{"compound": "Ag2ZnSnSTe3", "space_group": "Cm", "system": "As substituting for Te (site 2 of 2), 1 in 12", "method": "r2SCAN+D3(BJ)-ATM", "remark": "doubtful: it includes the strain energy of another functional's geometry", "substitutional energy [eV]": 0.74}
{"compound": "GaSe", "system": "S substituting for Se (site 1 of 3) in a sheet, 1 in 18", "method": "r2SCAN", "substitutional energy [eV]": -0.14}
{"compound": "L12 TiRh3", "system": "Pd replacing Rh, 1 in 24", "method": "vdW-DF-cx", "remark": "doubtful: it includes the strain energy of another functional's geometry", "substitutional energy [eV]": 0.04}
{"compound": "B2 VRu", "space_group": "Pm-3m", "system": "Pb replacing vanadium, 1 in 16", "method": "r2SCAN", "substitutional energy [eV]": 1.87}
{"compound": "ScGa2AlN4", "space_group": "Cmmm", "system": "Ti replacing Ga, 1 in 8", "method": "SevenNet-l3i5 (machine-learned potential)", "substitutional energy [eV]": -3.10}
{"compound": "Fe2PtNiN", "space_group": "P4/mmm", "system": "Ru replacing Fe, 1 in 12", "method": "vdW-DF", "remark": "doubtful: it includes the strain energy of another functional's geometry", "substitutional energy [eV]": 1.21}
{"compound": "beta-B3Si", "system": "Sn replacing Si (site 2 of 2), 1 in 8", "method": "PBEsol", "substitutional energy [eV]": 0.96}
{"compound": "Cu2Al3", "space_group": "P-3m1", "system": "Pb replacing Cu, 1 in 12", "method": "r2SCAN-L", "substitutional energy [eV]": 3.43}
{"compound": "Sr2Ir3CuGe4", "space_group": "C222", "system": "Si replacing Ge (site 1 of 3), 1 in 12", "method": "PBEsol", "substitutional energy [eV]": -0.47}
{"compound": "Mo2Ga2C", "space_group": "P63/mmc", "system": "Fe replacing Mo, 1 in 16", "method": "PBEsol", "substitutional energy [eV]": 0.59}
{"compound": "Mg2CdZnS4", "space_group": "I-42m", "system": "Ga replacing Cd, 1 in 4", "method": "r2SCAN+D3(BJ)-ATM", "substitutional energy [eV]": 1.41}
{"compound": "AlB2", "space_group": "P6/mmm", "system": "Ge replacing Al, 1 in 8", "method": "r2SCAN", "substitutional energy [eV]": 2.74}
{"compound": "Ta2NbIn2S6", "space_group": "C2", "system": "Te substituting for S, 1 in 18", "method": "optB88-vdW", "remark": "doubtful: it includes the strain energy of another functional's geometry", "substitutional energy [eV]": 1.91}
{"compound": "AuAg2In", "space_group": "I4/mmm", "system": "Pb replacing Ag, 1 in 18", "method": "r2SCAN", "substitutional energy [eV]": 0.74}
{"compound": "δ′-Ti2N", "space_group": "I41/amd", "system": "Nb replacing Ti, 1 in 20", "method": "HSE06", "substitutional energy [eV]": 0.72}
{"compound": "Ti5Ge3", "space_group": "P63/mcm", "system": "Pt replacing Ti (8-fold site), 1 in 20", "method": "r2SCAN", "substitutional energy [eV]": 0.95}
{"compound": "CrPtPd6", "space_group": "P4/mmm", "system": "Au replacing Pt, 1 in 4", "method": "SevenNet-0 (machine-learned potential)", "substitutional energy [eV]": -0.17}
{"compound": "V3S4", "space_group": "P63/m", "system": "Cl replacing S (4-fold site), 1 in 16", "method": "LDA", "remark": "doubtful: it includes the strain energy of another functional's geometry", "substitutional energy [eV]": 0.36}
{"compound": "Cd3Hg4ZnS8", "space_group": "Pm", "system": "Ga substituting for Cd (site 3 of 3), 1 in 6", "method": "HSE06", "remark": "doubtful: it includes the strain energy of another functional's geometry", "substitutional energy [eV]": 0.92}
{"compound": "InAl3P2As2", "space_group": "P3m1", "system": "Te replacing P (next to 1 Al and 3 In), 1 in 18", "method": "r2SCAN+rVV10", "substitutional energy [eV]": 1.62}
{"compound": "Ti3IrRh2", "space_group": "P4/mmm", "system": "Hf replacing Ti (next to 4 Ir, 4 Rh and 4 Ti), 1 in 12", "method": "r2SCAN", "substitutional energy [eV]": 0.02}
{"compound": "Ba2In2O5", "space_group": "Ima2", "system": "Zn substituting for In (6-fold site), 1 in 8", "method": "vdW-DF-C09", "remark": "doubtful: it includes the strain energy of another functional's geometry", "substitutional energy [eV]": 1.71}
{"compound": "Zn2SnGeO6", "space_group": "R3", "system": "In replacing Zn (site 2 of 2), 1 in 8", "method": "r2SCAN", "remark": "doubtful", "substitutional energy [eV]": 1.21}
{"compound": "K2NiF4-type Ba2ZrO4", "system": "Pd replacing Zr, 1 in 5", "method": "HSE06", "substitutional energy [eV]": 9.48}